Calculated properties

1. thermal ALD of NiSi on Ni/Si-terminated NiSi(111) from Ni(dmap)2, then SiH3CH3, doses: 10 Pa for 2 s then 100 Pa for 10 s, with 5 s purges, dmap: 1-dimethylamino-2-propoxide: a mean-field microkinetic model on r2SCAN+rVV10//rev-vdW-DF2 (worse than guessing on published processes) (remark: this model missed its lab check; the precursor already loosens a ligand as it lands; the model has no sink for the precursor's carbon, so any that stays limits growth; saturation is unsure, as dense layers rebuild the surface; no growth of NiSi, with solid SiO2 favoured; that may be false, as this functional puts deposition too far uphill) net Ni growth per cycle (100 °C) 0.00 atoms/nm², net Si growth per cycle (100 °C) 0.00 atoms/nm²
2. thermal ALD of Ni2Si on Ni-terminated δ-Ni2Si(100) (axes b < a < c) from NiCp2, then SiH4, then H2, doses: 10 Pa for 2 s then 100 Pa for 10 s then 100 Pa for 10 s, with 5 s purges: a mean-field microkinetic model on r2SCAN+rVV10//rev-vdW-DF2 (worse than guessing on published processes) (remark: this model missed its lab check; the model has no sink for the precursor's carbon, so any that stays limits growth; saturation is unsure, as dense layers rebuild the surface; self-limited growth, off the film's composition, with solid SiC favoured) net Ni growth per cycle (300 °C) 0.42 atoms/nm², net Si growth per cycle (300 °C) 0.84 atoms/nm²
3. thermally activated atomic layer deposition of NiSi₂ on the Si termination of NiSi₂(111) by alternating exposure to Ni(N,N,N',N'-tetramethylethylenediamine)Cl₂ and then SiH₃N(CH₃)₂, doses: 10 Pa for 2 s then 100 Pa for 10 s, with 5 s purges, tmeda: tetramethylethylenediamine: a mean-field microkinetic model on RPBE//rev-vdW-DF2 (worse than guessing on published processes) (remark: this model missed its lab check; growth from the precursor alone may be false; the model has no sink for the precursor's carbon, so any that stays limits growth; some by-products' volatility is assumed; the precursor may be bound too weakly, as this method favours another spin; saturation is unsure, as dense layers rebuild the surface; no growth of NiSi2; that may be false, as this functional puts deposition too far uphill) net Ni growth per cycle (100 °C) 0.00 atoms/nm², net Si growth per cycle (100 °C) 0.00 atoms/nm²